Q: What does r2SCAN meta-GGA give for VRu2 (Immm)?
A: The volume is 13.5 Å³ per atom.

Task: estimate the r2SCAN meta-GGA result for HfZrAl2C2N2 (R-3m).
Answer: shear modulus 137 GPa and Young's modulus 338 GPa

Q: What does HSE06 hybrid DFT give for Ga2Al4O9 (C2/c)?
A: The calculated band gap is 6.39 eV.

Task: estimate the r2SCAN meta-GGA result for the (100) surface of Nb3Sb (Pm-3n).
Answer: work function 3.76 eV

Task: estimate the r2SCAN meta-GGA result for Ti3AsS3 (P6_3/m).
Answer: volume 20.0 Å³ per atom

Task: estimate the r2SCAN meta-GGA result for the (11-20) surface of SnGeTeS (R3m).
Answer: surface energy 0.29 J/m²

Task: estimate the r2SCAN meta-GGA result for Nb2IrAl3 (P6_3/mmc).
Answer: bulk modulus 186 GPa

Q: What does r²SCAN+rVV10 give for Rb7LiHf22Te48 (P1)?
A: The shear modulus is 17 GPa and the Young's modulus is 41 GPa.